formula	case	method	remark	direction-averaged hole mass m_h (harmonic mean) [mₑ]
monoclinic aluminum niobate	-0.5% uniaxial deformation along [001]	PBE	doubtful	2.916